Computed values

Crystal	Space group	System	Method	Remark	Result
SiH₂Cl₂* scission to SiHCl₂* + H* on Si-terminated RhSi (011) (MnP structure type, axis convention b < a < c) precovered by 8.8 Cl nm⁻²	-	surface cell area 1.58 nm²	optB88-vdW//rev-vdW-DF2	not checked against measurements; the layer rearranges into a higher form than its reference, and a lower one may exist; an adsorbed state may be short-lived	reaction energy at infinite separation of the adsorbed species -0.07 eV
Ge(111), with one H on each top Ge atom	-	etch step (*Ge)Ge(OH)3 + HF(g) → *GeH + GeF(OH)3(g) (HF breaking the last Ge-Ge back bond), 1.25 nm² cell	r²SCAN+rVV10	this method missed its lab check on barriers	barrier height ΔE‡ above the adsorbed pre-reaction complex 1.93 eV; transition state energy ETS referenced to the free reactants 1.29 eV; activation energy of the reverse reaction starting from the adsorbed products 1.46 eV
ScSi(010) slab with one Ta atom substituted at the Si site 5.4 Å below its Sc-terminated surface	-	cell axes ordered c < a < b	RPBE on rescaled rev-vdW-DF2 geometries	the same calculation in rev-vdW-DF2 missed its lab check on pure metals; run without spin, though it may be magnetic	substitutional formation energy E_form (Ta supplied by solid tantalum, Si removed to solid silicon) 3.76 eV
the reactant complex of the gas-phase ligand exchange Hf(CH3O)(CH3)3 + Al(CH3)3 → Hf(CH3)4 + Al(CH3O)(CH3)2	-	singlet	PW6B95-D3(BJ)//ωB97X-D3(BJ)	not checked against measurements	enthalpy relative to the separated reactants at 298 K -84.4 kJ mol⁻¹
the reaction N2O* → NO* + N* on Mo(110) precovered with 2.3 (Cp) per nm²	-	1.75 nm² cell	rev-vdW-DF2	-	d(N–N) at the saddle point for the bond being cleaved 1.84 Å; magnitude of the imaginary vibrational wavenumber at the saddle point, slab kept rigid 311 cm^-1; transition-state net Bader charge of the adsorbate -1.81 e; ΔZPE‡ (forward) -0.04 eV
niobium nitride	Fm3̄m, cubic	tensile loading in the [211] direction, uniaxial stress state	r2SCAN meta-GGA	in r2SCAN the structure is unstable, or nearly so, even before it's strained	transverse strain ε_[011̄] under an applied tensile strain of 1% -0.3 %; transverse strain ε_[011̄] under an applied tensile strain of 2.5% -0.7 %; transverse strain ε_[011̄] under an applied tensile strain of 5% -1.4 %; transverse strain ε_[011̄] under an applied tensile strain of 7.5% -2.0 %; transverse strain ε_[011̄] under an applied tensile strain of 10% -2.5 %; transverse strain ε_[011̄] under an applied tensile strain of 12.5% -2.9 %
O interstitial near the interfaces of a HfO₂/SiO₂/Si(001) gate stack	-	0.1 Å into the amorphous SiO2 from interface 2, the first interface of SiO2 with HfO2, bonded to 1 Hf + 1 O + 1 Si at charge 0, bonded to 1 Hf + 1 Si at charge -2	TASK	one site in one model; one charge is only metastable; its depth differs with its charge; the same calculation in HSE06 missed its lab check	ε(0/-1) − E_VBM, Si -0.98 eV
oxygen vacancy near the a-HfO₂/a-SiO₂ interface (model 2)	-	1.2 Å into the amorphous SiO2 from interface 1, total charge 0, reaction: Si-Si + H2O → Si-OH + H-Si	HISS	one path at one site in one model; not checked against measurements	forward reaction barrier 2.24 eV; reverse activation energy 2.53 eV; EFS − EIS -0.30 eV
reaction Ti(CH3)2Cp2* → Ti(CH2)(CH3)Cp2* + H* on Si-terminated C54-TiSi2(111) precovered with 17.6 Ti per nm²	-	surface cell area 1.82 nm²	harmonic transition-state theory on optB88-vdW//rev-vdW-DF2	the same calculation in rev-vdW-DF2 missed its lab check on clean surfaces' barriers; the program warned about an electronic state; may be too fast, as any rise to the separated fragments isn't counted	base-10 logarithm of the reactive sticking coefficient at 300 °C 0.0
gas-phase ligand exchange MoO2(acac)2 + AlCl3 → MoO2(acac)Cl + Al(acac)Cl2	-	acac: acetylacetonate	transition-state theory with Eckart tunneling on PW6B95-D3(BJ)//ωB97X-D3(BJ)	not checked against measurements; in ωB97M-V at 300 °C it's limited by collisions, so only an upper bound; part of the path wasn't followed, so the barrier may be higher; overstated, as the saddle lies below the reactants	log10 rate constant (cm3 molecule-1 s-1, 100 °C, high-P limit) -9.6; log10 rate constant (cm3 molecule-1 s-1, 200 °C, high-P limit) -9.6; log10 rate constant (cm3 molecule-1 s-1, 300 °C, high-P limit) -9.6; log10 rate constant (cm3 molecule-1 s-1, 400 °C, high-P limit) -9.5
Mg diffusion along the Σ17 (410)[001] symmetric tilt grain boundary in fcc Cu	-	-	GGA-PBEsol	the same calculation in r2SCAN missed its lab check; may depend on the cell's width	migration activation energy Em of interstitial(cy) Mg parallel to [001] 1.13 eV; migration activation energy Em of interstitial(cy) Mg parallel to [14̄0] 2.17 eV
F-43m AlP containing 7.6×10²⁰ cm⁻³ of C_P defects (3.12% of P sites)	-	neutral dopants arranged periodically, fixed undoped r2SCAN cell, without spin-orbit interaction	r2SCAN meta-GGA	not checked against measurements	Ω_cell × rms hole–dopant matrix element Mkk′ for k and k′ 0.57 Å⁻¹ apart at 0.15 eV from the band edge 34 eV Å³